CdZn3SnO6 (R3m); SevenNet-0 (machine-learned potential); stiffness matrix element C44: 31.17 GPa; ν_VRH: 0.386; isotropic aggregate V_P: 5.338 km s⁻¹; isotropic aggregate V_S: 2.297 km s⁻¹; Debye temperature derived from elastic moduli: 327.2 K
RaZn2P2 (P-3m1); PET-MAD-S 1.6 (machine-learned potential); stiffness matrix element C44: 31.74 GPa; ν_VRH: 0.244; isotropic aggregate V_P: 4.142 km s⁻¹; isotropic aggregate V_S: 2.409 km s⁻¹; Debye temperature derived from elastic moduli: 279.3 K
La2RhIn4Pb2 (I4/mmm), on the lattice of La2RhIn4Ge2; MACE-MPA-0 (machine-learned potential); stiffness matrix element C44: 3.92 GPa; ν_VRH: 0.409; isotropic aggregate V_P: 3.694 km s⁻¹; isotropic aggregate V_S: 1.446 km s⁻¹; Debye temperature derived from elastic moduli: 167.2 K
Mn14CrCo (P4/mmm); MEAM (force field); stiffness matrix element C44: 61.22 GPa; ν_VRH: 0.365; isotropic aggregate V_P: 5.171 km s⁻¹; isotropic aggregate V_S: 2.382 km s⁻¹; Debye temperature derived from elastic moduli: 345.6 K
AsAl2CNO (R-3m); MACE-MPA-0+D3(BJ) (machine-learned potential); stiffness matrix element C44: 71.26 GPa; ν_VRH: 0.323; isotropic aggregate V_P: 7.991 km s⁻¹; isotropic aggregate V_S: 4.085 km s⁻¹; Debye temperature derived from elastic moduli: 605.1 K
PtAg4In (P-6m2); MACE-MPA-0 (machine-learned potential); stiffness matrix element C44: 5.96 GPa; ν_VRH: 0.412
Ta4V5 (P-3m1); SevenNet-0 (machine-learned potential); stiffness matrix element C44: 39.37 GPa; ν_VRH: 0.407; isotropic aggregate V_P: 4.686 km s⁻¹; isotropic aggregate V_S: 1.856 km s⁻¹; Debye temperature derived from elastic moduli: 249.9 K
SrMoF6 (Fm-3m); WC; stiffness matrix element C44: 3.71 GPa; maximum site-projected spin moment: 1.619 Bohr magnetons; ν_VRH: 0.354
ZnIr2Ge (Fm-3m); vdW-DF2; stiffness matrix element C44: 28.92 GPa; ν_VRH: 0.415; isotropic aggregate V_P: 3.672 km s⁻¹; isotropic aggregate V_S: 1.396 km s⁻¹; Debye temperature derived from elastic moduli: 188.4 K
ScMg3AlO6 (R3m); MACE-MPA-0 (machine-learned potential); stiffness matrix element C44: 57.80 GPa; ν_VRH: 0.322; isotropic aggregate V_P: 8.424 km s⁻¹; isotropic aggregate V_S: 4.315 km s⁻¹; Debye temperature derived from elastic moduli: 635.7 K
V3W3Sb2 (R32); SevenNet-l3i5 (machine-learned potential); stiffness matrix element C44: 61.34 GPa; ν_VRH: 0.386; isotropic aggregate V_P: 4.768 km s⁻¹; isotropic aggregate V_S: 2.053 km s⁻¹; Debye temperature derived from elastic moduli: 274.5 K
ScAsS (P4/nmm); PET-OMat-S (machine-learned potential); stiffness matrix element C44: 37.29 GPa; ν_VRH: 0.255; isotropic aggregate V_P: 5.893 km s⁻¹; isotropic aggregate V_S: 3.379 km s⁻¹; Debye temperature derived from elastic moduli: 423.6 K
Sc2Rh4ZnAl (P4/mmm); MACE-MPA-0 (machine-learned potential); stiffness matrix element C44: 87.32 GPa; ν_VRH: 0.303; isotropic aggregate V_P: 5.694 km s⁻¹; isotropic aggregate V_S: 3.026 km s⁻¹; Debye temperature derived from elastic moduli: 406.8 K
CdLa2MnO6 (R-3); MACE-MPA-0+D3(BJ) (machine-learned potential); stiffness matrix element C44: 16.90 GPa; ν_VRH: 0.423; isotropic aggregate V_P: 4.993 km s⁻¹; isotropic aggregate V_S: 1.824 km s⁻¹; Debye temperature derived from elastic moduli: 261.8 K
TiV3In2C2 (P3m1); SevenNet-0 (machine-learned potential); stiffness matrix element C44: 46.07 GPa; ν_VRH: 0.349; isotropic aggregate V_P: 5.486 km s⁻¹; isotropic aggregate V_S: 2.640 km s⁻¹; Debye temperature derived from elastic moduli: 368.3 K
La3HfN2 (I4/mmm); PET-OMat-S (machine-learned potential); stiffness matrix element C44: 37.04 GPa; ν_VRH: 0.290; isotropic aggregate V_P: 4.173 km s⁻¹; isotropic aggregate V_S: 2.270 km s⁻¹; Debye temperature derived from elastic moduli: 267.8 K
LaCe2SnO (P4/mmm); r2SCAN (remark: doubtful); stiffness matrix element C44: 31.58 GPa; ν_VRH: 0.285; isotropic aggregate V_P: 3.945 km s⁻¹; isotropic aggregate V_S: 2.164 km s⁻¹; Debye temperature derived from elastic moduli: 246.2 K
CaZnPH (R-3m); MACE-MPA-0+D3(BJ) (machine-learned potential); stiffness matrix element C44: 52.51 GPa; ν_VRH: 0.199; isotropic aggregate V_P: 6.129 km s⁻¹; isotropic aggregate V_S: 3.756 km s⁻¹; Debye temperature derived from elastic moduli: 488.1 K
LaCoAl6 (P4/mmm), same cell size and shape as LaCoGa6; PET-OMat-S (machine-learned potential); stiffness matrix element C44: 57.46 GPa; ν_VRH: 0.240; isotropic aggregate V_P: 6.256 km s⁻¹; isotropic aggregate V_S: 3.660 km s⁻¹; Debye temperature derived from elastic moduli: 456.1 K
Na2ReF6 (P-3m1); SevenNet-0+D3(BJ) (machine-learned potential) (remark: doubtful: the cell is unstable against strain in DFT); stiffness matrix element C44: 1.37 GPa; ν_VRH: 0.433
ZnInPTe (R3m); MACE-MPA-0+D3(BJ) (machine-learned potential); stiffness matrix element C44: 17.03 GPa; ν_VRH: 0.344; isotropic aggregate V_P: 4.186 km s⁻¹; isotropic aggregate V_S: 2.042 km s⁻¹; Debye temperature derived from elastic moduli: 227.7 K
ZrCo5 (F-43m); PBEsol; stiffness matrix element C44: 90.32 GPa; maximum site-projected spin moment: 1.670 Bohr magnetons; ν_VRH: 0.326; isotropic aggregate V_P: 6.012 km s⁻¹; isotropic aggregate V_S: 3.058 km s⁻¹; Debye temperature derived from elastic moduli: 444.1 K
RuCo4Al5 (P4/mmm); PET-OMat-S (machine-learned potential); stiffness matrix element C44: 131.2 GPa; ν_VRH: 0.254; isotropic aggregate V_P: 6.987 km s⁻¹; isotropic aggregate V_S: 4.015 km s⁻¹; Debye temperature derived from elastic moduli: 579.5 K
Ag2MnGeSe4 (I-42m); PET-OMat-S (machine-learned potential); stiffness matrix element C44: 21.46 GPa; ν_VRH: 0.353; isotropic aggregate V_P: 3.654 km s⁻¹; isotropic aggregate V_S: 1.740 km s⁻¹; Debye temperature derived from elastic moduli: 196.5 K
Y3O2 (R-3m); r2SCAN; stiffness matrix element C44: 47.70 GPa; ν_VRH: 0.268; isotropic aggregate V_P: 5.493 km s⁻¹; isotropic aggregate V_S: 3.092 km s⁻¹; Debye temperature derived from elastic moduli: 391.0 K
LaLuPBi (R3m); MACE-MPA-0 (machine-learned potential); stiffness matrix element C44: 53.61 GPa; ν_VRH: 0.278; isotropic aggregate V_P: 3.751 km s⁻¹; isotropic aggregate V_S: 2.079 km s⁻¹; Debye temperature derived from elastic moduli: 226.1 K
ZrPo (P6_3/mmc); r2SCAN; stiffness matrix element C44: 67.40 GPa; ν_VRH: 0.246; isotropic aggregate V_P: 3.969 km s⁻¹; isotropic aggregate V_S: 2.304 km s⁻¹; Debye temperature derived from elastic moduli: 255.2 K
Cd2Hg4Se3Te3 (P3m1); PBEsol; stiffness matrix element C44: 12.23 GPa; ν_VRH: 0.361; isotropic aggregate V_P: 2.988 km s⁻¹; isotropic aggregate V_S: 1.395 km s⁻¹; Debye temperature derived from elastic moduli: 148.0 K
Hf4SnS9Se (P3m1); SevenNet-l3i5+D3(BJ) (machine-learned potential); stiffness matrix element C44: 14.34 GPa; ν_VRH: 0.247
Ti2GeSiO8 (I-4); SevenNet-0 (machine-learned potential); stiffness matrix element C44: 27.23 GPa; ν_VRH: 0.386; isotropic aggregate V_P: 7.451 km s⁻¹; isotropic aggregate V_S: 3.210 km s⁻¹; Debye temperature derived from elastic moduli: 510.7 K
Ti4WC2N3 (R3m); PET-OMat-S (machine-learned potential); stiffness matrix element C44: 177.0 GPa; ν_VRH: 0.258; isotropic aggregate V_P: 7.982 km s⁻¹; isotropic aggregate V_S: 4.556 km s⁻¹; Debye temperature derived from elastic moduli: 700.1 K
LiAgBa2Te2F2 (P-4m2), same cell size and shape as LiAgPb2Te2F2; PET-MAD-S 1.6 (machine-learned potential); stiffness matrix element C44: 36.43 GPa; ν_VRH: 0.309; isotropic aggregate V_P: 4.030 km s⁻¹; isotropic aggregate V_S: 2.119 km s⁻¹; Debye temperature derived from elastic moduli: 250.0 K